DFT results

crystal & system & functional & remark & result \\
\hline
a-InGaZnO4 (low density, 4.75 g/cc) & O atom (bonded to 1 In, 1 Ga and 1 Zn; 3.88 Å from the defect) at an O vacancy (charge +2; the missing O was bonded to 2 In and 1 Ga; nearest metals In at 2.2 Å, Ga at 2.3 Å, Zn at 2.8 Å and In at 3.3 Å) & HSE06 on r²SCAN geometries & such values missed their lab check; a learned potential made the glass; includes a lasting rearrangement of the glass & electric quadrupole coupling constant C_Q of the O-17 nucleus 4.70 MHz \\
CCO(ads) on Ru(0001) & - & rev-vdW-DF2 & - & nearest surface Ru distance from adsorbate C 2.07 Å; intra-adsorbate C–C bond length 1.33 Å; C–O bond length in the adsorbate 1.17 Å \\
amorphous SiO2 film surface with an areal OH density of 4.1/nm² & reaction O-H* + Hf(NO3)4 → O-Hf(NO3)3* + HNO3, simulation cell cross-section 1.45 nm² & HSE06-D3(BJ)//r²SCAN+rVV10 & not checked against measurements; one patch of a glass that a learned potential made; the slab has a lower form & reaction energy from the separated reactants to the adsorbed products -0.86 eV; energy of the separated products relative to the separated reactants -0.32 eV; energy of the separated products relative to the separated reactants, with surface annealing -0.51 eV; by-product desorption energy 0.54 eV \\
hydroxylated monoclinic HfO2 (-111) facet with 2.3 terminal OH and 2.3 μ-OH groups per nm² & Cl atom (in Cl5Si2; bonded to Si; Cl-Si 2.17 Å) of reacted Si2Cl6 (split into Cl5Si2 (on Hf and O) and Cl (on Hf)), at a coverage of 0.76/nm² & r²SCAN+rVV10 & other products may be lower & height h above the top non-H atom of the adsorbate-free slab 3.1 Å \\